DFT results

* Co2ZnSi (P-6m2), double counting: fixed, bands: pbesol, kelvin: 600: PBEsol+DMFT at 600 K with a fixed double counting, paramagnetic paramagnet's gap by DMFT 0.0 eV, mass enhancement by DMFT 1.70, electronic heat capacity coefficient γ by DMFT, per formula unit 17.8 mJ/(mol K²), lasting local moment by DMFT 0.30 μB, largest instantaneous local moment along one axis by DMFT 1.38 μB
* CoPd5Ge2Si (Amm2), double counting: fixed, bands: r2scan, kelvin: 600: r2SCAN+DMFT at 600 K with a fixed double counting, paramagnetic paramagnet's gap by DMFT 0.0 eV, paramagnet's largest lasting local moment along one axis by DMFT 0.80 μB, largest instantaneous local moment along one axis by DMFT 1.56 μB